DFT results

Crystal, Symmetry, System, Functional, Remark, Substitution energy [eV]
Sb2Se3, Pnma, "I substituting for Se (2-fold site), 1 in 24", r2SCAN+rVV10, doubtful: it includes the strain energy of another functional's geometry, 0.5